Task: estimate the rev-vdW-DF2//r²SCAN+rVV10 result for Mo(CO)6 adsorbed on a full inhibitor layer of pivalic acid (bound by tBuCOOH → C5H9O* + O* + ½ H2; 2.6 per nm²) on clean (110) surface of molybdenum (surface cell area 1.54 nm²) (remark: not checked against measurements).
Answer: molecular adsorption energy (negative if bound) -0.31 eV

Q: What does HSE06-D3(BJ)//r²SCAN+rVV10 give for HfI4 adsorbed on amorphous WO3 with 4.1 OH per nm² (a model of tungsten's native oxide) (1.46 nm² cell) (remark: not checked against measurements; one patch of a glass that a learned potential made)?
A: The molecular adsorption energy (negative if bound) is -1.66 eV.

Q: What does r²SCAN+rVV10 give for H2 adsorbed on wurtzite CoO(0001) with 5.7 bridging OH per nm² (a model of cobalt's native oxide), carrying the product of MoCl5 → MoCl4* + Cl* (surface cell area 1.40 nm²) (remark: not checked against measurements; the precursor's own reaction is doubtful)?
A: The molecular adsorption energy (negative if bound) is -0.16 eV.

Q: What does rev-vdW-DF2//r²SCAN+rVV10 give for MoCl5 adsorbed on a full inhibitor layer of pyridine (bound by pyridine → C5H4N* + H*; 3.8 per nm²) on clean C54-TiSi2(001) (surface cell area 1.57 nm²) (remark: not checked against measurements; the slab has a lower form)?
A: The molecular adsorption energy (negative if bound) is -2.24 eV.

Task: estimate the optB88-vdW//r²SCAN+rVV10 result for tetrakis(dimethylamido)zirconium adsorbed on a full inhibitor layer of acetylacetone (enol) (bound by Hacac → C5H7O2* + ½ H2; 2.7 per nm²), less one molecule per cell, on clean (110) surface of tungsten (surface cell area 1.48 nm²) (remark: not checked against measurements).
Answer: molecular adsorption energy (negative if bound) -0.82 eV

Q: What does rev-vdW-DF2//r²SCAN+rVV10 give for isopropoxodimethylaluminium adsorbed on a full inhibitor layer of acetic acid (bound by AcOH + OH* → C2H3O2* + H2O; 3.4 per nm²), less one molecule per cell, on amorphous SiO2 with 4.1 OH/nm² (surface cell area 1.45 nm²) (remark: not checked against measurements; one patch of a glass that a learned potential made; the slab has a lower form)?
A: The molecular adsorption energy (negative if bound) is -1.25 eV.

Task: estimate the optB88-vdW//r²SCAN+rVV10 result for RuO4 adsorbed on a full inhibitor layer of ethanethiol (bound by EtSH → C2H5S* + ½ H2; 6.3 per nm²) on clean (0001) surface of ruthenium (surface cell area 1.57 nm²) (remark: not checked against measurements; it binds more strongly between the inhibitors; the adsorbed precursor is ionized, so this holds only at about one per cell).
Answer: molecular adsorption energy (negative if bound) -1.16 eV

Q: What does HSE06-D3(BJ)//r²SCAN+rVV10 give for MoO2Cl2 adsorbed on a full inhibitor layer of bis(dimethylamino)dimethylsilane (bound by SiMe2(NMe2)2 + H* → SiC4H12N* + C2H7N; 1.8 per nm²) on amorphous Al2O3 with 7.2 OH/nm² (surface cell area 1.11 nm²) (remark: not checked against measurements; includes a rearrangement of the surface; one patch of a glass that a learned potential made; the slab has a lower form)?
A: The molecular adsorption energy (negative if bound) is -1.65 eV.

Task: estimate the HSE06-D3(BJ)//r²SCAN+rVV10 result for MoCl5 adsorbed on a full inhibitor layer of butylphosphonic acid (bound by BuPO3H2 + OH* → PC4H10O3* + H2O; 3.3 per nm²) on amorphous HfO2 with 6.7 OH/nm² (surface cell area 1.19 nm²) (remark: not checked against measurements; one patch of a glass that a learned potential made; the adsorbed precursor has a lower state, perhaps behind a barrier).
Answer: molecular adsorption energy (negative if bound) -0.70 eV

Task: estimate the optB88-vdW//r²SCAN+rVV10 result for MoCl5 adsorbed on a full inhibitor layer of acetylacetone (enol) (bound by Hacac → C5H7O2* + ½ H2; 2.7 per nm²), less one molecule per cell, on clean (111) surface of copper (surface cell area 1.48 nm²) (remark: not checked against measurements).
Answer: molecular adsorption energy (negative if bound) -3.20 eV

Task: estimate the rev-vdW-DF2//r²SCAN+rVV10 result for MoO2Cl2 adsorbed on a full inhibitor layer of butylphosphonic acid (bound by BuPO3H2 + OH* → PC4H10O3* + H2O; 4.5 per nm²) on hydroxylated m-ZrO2(-111) with 4.5 bridging OH/nm² (surface cell area 1.33 nm²) (remark: not checked against measurements; the reference layer relaxed to a lower form).
Answer: molecular adsorption energy (negative if bound) -0.44 eV

Task: estimate the rev-vdW-DF2//r²SCAN+rVV10 result for tetrakis(dimethylamido)titanium adsorbed on a full inhibitor layer of butanethiol (bound by BuSH + OH* → C4H9S* + H2O; 2.7 per nm²) on amorphous TiO2 with 4.1 OH per nm² (1.46 nm² cell) (remark: not checked against measurements; one patch of a glass that a learned potential made).
Answer: molecular adsorption energy (negative if bound) -1.33 eV

Task: estimate the r²SCAN+rVV10 result for bis(cyclopentadienyl)ruthenium adsorbed on bare TiN(100) (1.16 nm² cell) (remark: not checked against measurements).
Answer: molecular adsorption energy (negative if bound) -0.77 eV

Q: What does r²SCAN+rVV10 give for methylsilane adsorbed on bare Si(100), with buckled dimers (p(2×2)) (1.18 nm² cell)?
A: The molecular adsorption energy (negative if bound) is -0.61 eV.

Task: estimate the ωB97M-V//r²SCAN+rVV10 result for butyltrihydroxysilane adsorbed on amorphous Si3N4 with 4.3×10¹⁴ cm⁻² NH2 and 4.3×10¹⁴ cm⁻² NH (surface cell area 1.16 nm²) (remark: not checked against measurements; one patch of a glass that a learned potential made; the slab has a lower form).
Answer: molecular adsorption energy (negative if bound) -1.42 eV

Q: What does r²SCAN+rVV10 give for acetic acid adsorbed on amorphous Ta2O5 with 4.7 OH/nm² (surface cell area 1.27 nm²) (remark: not checked against measurements; one patch of a glass that a learned potential made; the slab has a lower form)?
A: The molecular adsorption energy (negative if bound) is -1.56 eV.

Q: What does HSE06-D3(BJ)//r²SCAN+rVV10 give for bis(ethylcyclopentadienyl)ruthenium adsorbed on AlN(0001) fully covered by NH2 and NH3 in a 3:1 ratio, one per top Al site (surface cell area 1.00 nm²) (remark: not checked against measurements; crowded by its periodic images; the polar slab has an unscreened field)?
A: The molecular adsorption energy (negative if bound) is -0.85 eV.

Task: estimate the optB88-vdW//r²SCAN+rVV10 result for RuO4 adsorbed on bare tetragonal W2N(001), of the β-Mo2N type (surface cell area 1.46 nm²) (remark: not checked against measurements; its electronic state is in doubt; the slab has a lower form).
Answer: molecular adsorption energy (negative if bound) -10.25 eV